Simulation summary

With r2SCAN + Boltzmann transport with a constant relaxation time, we obtain for hexagonal B2Ni7Y3 [P63/mmc] (r2SCAN-optimized geometry) (remark: this method missed its lab check on Hall coefficients for a constant mean free path) an ordinary low-field Hall coefficient RH for B ∥ a at 295 K (negative for electrons) of -4.11 ×10⁻¹⁰ m³/C, an ordinary part of the weak-field Hall coefficient at 295 K for H//c (RH < 0 if electron-like) of -2.90 ×10⁻¹⁰ m³/C and a directionally averaged low-field Hall coefficient R0 at T = 295 K of -3.70 ×10⁻¹⁰ m³/C. With HSE06 + Boltzmann transport with a constant mean free path, we obtain for hexagonal GeYZn [P63/mmc] (r2SCAN-optimized geometry) (remark: the same calculation in r2SCAN missed its lab check; the mean Hall coefficient's sign depends on the scattering that is assumed) an ordinary low-field Hall coefficient RH for B ∥ a at 295 K (negative for electrons) of -7.21 ×10⁻¹⁰ m³/C, an ordinary part of the weak-field Hall coefficient at 295 K for H//c (RH < 0 if electron-like) of -4.05 ×10⁻¹⁰ m³/C and a directionally averaged low-field Hall coefficient R0 at T = 295 K of -6.16 ×10⁻¹⁰ m³/C. With HSE06 + Boltzmann transport with a constant relaxation time, we obtain for hexagonal AlPtZr [P-62c] (r2SCAN-optimized geometry) (remark: the same calculation in r2SCAN missed its lab check on Hall coefficients for a constant mean free path; so anisotropic that a polycrystal's value can lie far from the mean) an ordinary low-field Hall coefficient RH for B ∥ a at 295 K (negative for electrons) of -1.32 ×10⁻¹⁰ m³/C, an ordinary part of the weak-field Hall coefficient at 295 K for H//c (RH < 0 if electron-like) of 27.9 ×10⁻¹⁰ m³/C and a directionally averaged low-field Hall coefficient R0 at T = 295 K of 8.42 ×10⁻¹⁰ m³/C. Calculations on monoclinic RbTe6 [C2/c] (r2SCAN cell and atomic positions, with c > a > b) with r2SCAN + Boltzmann transport with a constant relaxation time (remark: this method missed its lab check on Hall coefficients for a constant mean free path; without dispersion, so weakly bound layers or chains may lie too far apart; so anisotropic that a polycrystal's value can lie far from the mean; numerically unsure, as it hardly conducts in one direction) yield a directionally averaged low-field Hall coefficient R0 at T = 295 K of 51.9 ×10⁻¹⁰ m³/C. Calculations on rock-salt CTi [Fm-3m] (r2SCAN-optimized geometry) with HSE06 + Boltzmann transport with a constant relaxation time (remark: the same calculation in r2SCAN missed its lab check on Hall coefficients for a constant mean free path; the mean Hall coefficient's sign depends on the scattering that is assumed) yield an ordinary Hall coefficient R0 in the weak-field limit at 295 K (negative for electron-like carriers) of -1.56 ×10⁻¹⁰ m³/C. Calculations on Nb2InC MAX phase [P63/mmc] (r2SCAN structure) with PBEsol + Boltzmann transport with a constant mean free path (remark: the same calculation in r2SCAN missed its lab check) yield an ordinary low-field Hall coefficient RH for B ∥ a at 295 K (negative for electrons) of -1.81 ×10⁻¹⁰ m³/C, an ordinary part of the weak-field Hall coefficient at 295 K for H//c (RH < 0 if electron-like) of -0.494 ×10⁻¹⁰ m³/C and a directionally averaged low-field Hall coefficient R0 at T = 295 K of -1.37 ×10⁻¹⁰ m³/C. With r2SCAN + SOC + Boltzmann transport with a constant relaxation time, we obtain for tetragonal PPt5Zn [P4/mmm] (r2SCAN-optimized geometry) (remark: the same calculation in r2SCAN missed its lab check on Hall coefficients for a constant mean free path) an ordinary low-field Hall coefficient RH for B ∥ a at 295 K (negative for electrons) of 5.74 ×10⁻¹⁰ m³/C, an ordinary part of the weak-field Hall coefficient at 295 K for H//c (RH < 0 if electron-like) of 1.26 ×10⁻¹⁰ m³/C and a directionally averaged low-field Hall coefficient R0 at T = 295 K of 4.25 ×10⁻¹⁰ m³/C. With PBEsol + Boltzmann transport with a constant relaxation time, we obtain for orthorhombic Rh3Si2Y [Imma] (structure optimized with r2SCAN, axes chosen so that b > a > c) (remark: the same calculation in r2SCAN missed its lab check on Hall coefficients for a constant mean free path; a component's sign depends on the scattering that is assumed; so anisotropic that a polycrystal's value can lie far from the mean) an ordinary low-field Hall coefficient RH for B ∥ a at 295 K (negative for electrons) of 11.1 ×10⁻¹⁰ m³/C, an ordinary low-field Hall coefficient RH for B ∥ b at 295 K (negative for electrons) of 23.9 ×10⁻¹⁰ m³/C, an ordinary part of the weak-field Hall coefficient at 295 K for H//c (RH < 0 if electron-like) of 29.8 ×10⁻¹⁰ m³/C and a directionally averaged low-field Hall coefficient R0 at T = 295 K of 21.6 ×10⁻¹⁰ m³/C.